{"formula": "Co3Cr", "sg": "Pm-3m, No. 221", "xc": "DFT-PBEsol", "formation energy [eV per atom]": 0.0}
{"formula": "In2SbAsS6", "sg": "Pmn21, No. 31", "xc": "PET-OMAD-S (machine-learned potential)", "formation energy [eV per atom]": -0.4}